Simulation summary

When Mn1 O12 Te3 Tl2 (space group #166) is calculated with r²SCAN, the electric field gradient V_zz at Te is -17.1 ×10²¹ V/m² and the Te quadrupolar asymmetry parameter η_Q is 0.16.
We ran r²SCAN on Al1 Au2 Pd1 (space group #63) and found that its electric field gradient V_zz at Pd is 6.15 ×10²¹ V/m², its Pd quadrupolar asymmetry parameter η_Q is 0.55, its Pd NQCC (absolute value) is 98.2 MHz, its highest-frequency Pd NQR line is 27.9 MHz, its electric field gradient V_zz at Al is -1.59 ×10²¹ V/m² and its Al quadrupolar asymmetry parameter η_Q is 0.02.
When Mn1 Si2 Zr3 (space group #62) is calculated with r²SCAN, the electric field gradient V_zz at Mn is 2.94 ×10²¹ V/m², the Mn quadrupolar asymmetry parameter η_Q is 0.22, the Mn NQCC (absolute value) is 23.5 MHz and the highest-frequency Mn NQR line is 6.98 MHz.
When As1 Na2 Rb1 (space group #59) is calculated with r2SCAN+rVV10, the electric field gradient V_zz at Rb is 2.15 ×10²¹ V/m², the Rb quadrupolar asymmetry parameter η_Q is 0.67, the Rb NQCC (absolute value) is 6.93 MHz, the highest-frequency Rb NQR line is 3.72 MHz, the electric field gradient V_zz at Na is 2.04 ×10²¹ V/m² and the Na quadrupolar asymmetry parameter η_Q is 0.16.
When CoIn2Te4 (space group I-42m) is calculated with r2SCAN+rVV10, the electric field gradient V_zz at Co is 0.147 ×10²¹ V/m², the Co quadrupolar asymmetry parameter η_Q is 0.52, the Co NQCC (absolute value) is 1.49 MHz, the highest-frequency Co NQR line is 0.311 MHz, the electric field gradient V_zz at In is -1.49 ×10²¹ V/m² and the In quadrupolar asymmetry parameter η_Q is 0.02.
We ran r²SCAN on YNiZn4 (space group Pmma) and found that its electric field gradient V_zz at Y is 3.58 ×10²¹ V/m², its Y quadrupolar asymmetry parameter η_Q is 0.48, its electric field gradient V_zz at Ni is 2.25 ×10²¹ V/m², its Ni quadrupolar asymmetry parameter η_Q is 0.02, its Ni NQCC (absolute value) is 8.82 MHz and its highest-frequency Ni NQR line is 4.41 MHz.
When O1 Sr1 (space group #194) is calculated with r²SCAN, the electric field gradient V_zz at Sr is -6.53 ×10²¹ V/m², the Sr quadrupolar asymmetry parameter η_Q is 0.00, the Sr NQCC (absolute value) is 48.2 MHz, the highest-frequency Sr NQR line is 8.03 MHz, the electric field gradient V_zz at O is -1.13 ×10²¹ V/m² and the O quadrupolar asymmetry parameter η_Q is 0.00.
When Ge2 Li1 Pt1 Y1 (space group #119) is calculated with r²SCAN, the electric field gradient V_zz at Li is 0.02 ×10²¹ V/m², the electric field gradient V_zz at Y is 0.93 ×10²¹ V/m², the Y quadrupolar asymmetry parameter η_Q is 0.00, the electric field gradient V_zz at Ge is 4.11 ×10²¹ V/m², the Ge quadrupolar asymmetry parameter η_Q is 0.83 and the Ge NQCC (absolute value) is 19.5 MHz.